Simulation summary

Q: What does r²SCAN+rVV10 give for BF3 (space group Cmc21)?
A: The crystallographic density Dx is 2.33 g/cc and the crystal binding energy relative to isolated atoms is 5.21 eV per atom.
In experiments on BF3 (phase not stated), the density is 1.87 g/cm³ (143 K, solid, relative density).

Task: estimate the r²SCAN result for BaGeSi (space group Pmn21).
Answer: crystallographic density Dx 4.38 g/cc, energy relative to the most stable decomposition products 1 meV per atom and crystal binding energy relative to isolated atoms 4.07 eV per atom

Q: What does r²SCAN give for the Nb-Mo compound Nb3Mo4 (space group R-3m)?
A: The crystallographic density Dx is 9.49 g/cc, the energy relative to the most stable decomposition products is -1 meV per atom, the crystal binding energy relative to isolated atoms is 6.11 eV per atom and the N(EF) is 0.46 per eV per atom.

Task: estimate the GGA-PBEsol result for CaGa2O4 (space group Pnma).
Answer: crystallographic density Dx 4.69 g/cc and energy relative to the most stable decomposition products 17 meV per atom